Calculated properties

PBEsol run on (10-10) TaRuCo surface (P6_3/mmc), 10.9 Å thick film finished: electron work function = 4.12 eV
rev-vdW-DF2 run on Zr2MoRh (Fm-3m) finished: DOS within ~0.2 eV of EF = 0.817 states/eV per atom, average electron speed at the Fermi level = 3.731 10⁵ m/s
PBEsol run on Zr5AlSn2 (C2/c), neutral Zr-on-Al antisite, 32-atom cell finished: DOS within ~0.4 eV of EF = 1.012 states/eV per atom
r2SCAN run on Ti2WIn (P4/mmm), neutral W-on-In antisite (WIn), 32-atom supercell, referenced to the pure elements finished: defect formation energy = 1.49 eV
MACE-MPA-0 (machine-learned potential) run on Hf2NbTi2C5 (R-3m), neutral Ti vacancy defect (VTi), 40-atom supercell, referenced to the pure elements finished: defect formation energy = 7.37 eV
PBEsol run on Heusler MnFe2Si, substitutional Li impurity at the Fe site (LiFe), 1 in every 16 substituted finished: substitutional energy = 0.71 eV
r2SCAN run on YAgZrS4 (Imma), Cl substituting for S (next to 1 Ag, 2 Y and 1 Zr), 1 in 16 finished: cell parameter a = 7.511 Å, b lattice parameter = 7.978 Å, lattice parameter c = 11.05 Å, average distance from the dopant site to its 4 nearest neighbors = 2.846 Å, relative change in volume per atom = -0.065 %
r2SCAN run on (100) Pt3Pd7 surface (C2/m), 20.6 Å thick film finished: DOS within ~0.2 eV of EF = 1.864 states/eV per atom
PET-OMAD-S+D3(BJ) (machine-learned potential) run on In2Sb2S3Te3 (R3m) finished: formation energy = -0.36 eV per atom
r2SCAN+SOC run on SrRh6SbAs3 (P-6m2), neutral interstitial Sr (Sr_i), 33-atom supercell, referenced to the pure elements (remark: doubtful: it includes the strain energy of another functional's geometry) finished: defect formation energy = 6.15 eV
r2SCAN+D3(BJ)-ATM run on HfZr2Ag (P4/mmm), (110) surface, 8.9 Å film finished: γ_surf = 1.94 J/m²
LDA run on NaHSe (Ama2), P substituting for Se, 1 in 16 (remark: doubtful) finished: theoretical largest energy gap near the Fermi level = 1.538 eV
optB88-vdW run on CaSb3 (C2/m), neutral interstitial Sb (Sb_i), 32-atom supercell finished: DOS within ~0.4 eV of EF = 0.293 states/eV per atom
HSE06 run on Mg3Pb3P2TeO14 (P321), Sb substituting for P, 1 in 4 (remark: doubtful: it includes the strain energy of another functional's geometry) finished: substitutional energy = 5.73 eV
SevenNet-0 (machine-learned potential) run on Ba3SrCa2O6 (P-62m) finished: bulk modulus = 74 GPa
PBEsol run on CuGaSTe (Cc), (010) surface, 12.0 Å film finished: electron affinity χ = 3.95 eV
HSE06 run on MgAgCu2 (I-4m2), (100) surface, 3.8 Å film finished: theoretical energy gap = 0.00 eV
PBEsol run on KSrSb (P63/mmc) finished: volume per atom = 34.0 A^3/atom
PBEsol run on Al7P5As2 (R3m), substitutional Ge impurity at the As site (GeAs) (site 1 of 2), 1 in every 8 substituted finished: substitutional energy = 1.72 eV
LDA run on Sc6SbS4 (P21/m), Bi substituting for Sb, 1 in 4 (remark: doubtful: it includes the strain energy of another functional's geometry) finished: substitutional energy = 0.58 eV
PBEsol+SOC run on ScInAl2N4 (P3m1), neutral Al vacancy (site 3 of 4), 48-atom cell finished: total magnetic moment per cell = 2.908 Bohr magnetons, largest atomic spin magnetic moment = 0.488 Bohr magnetons, maximum on-site orbital magnetic moment (absolute value) = 0.001 Bohr magnetons
HSE06 run on Ni3Sb (Pm-3n), Bi substituting for Sb, 1 in 8 finished: substitutional energy = 1.10 eV
HSE06+D3(BJ) run on Ta2PdS6 (C2/m), N substituting for S (site 2 of 3), 1 in 18 finished: substitutional energy = 2.69 eV
r2SCAN run on Ta3B2 (P4/mbm), substitutional Sb impurity at the Ta site (SbTa) (12-fold site), 1 in every 18 substituted finished: substitutional energy = 3.23 eV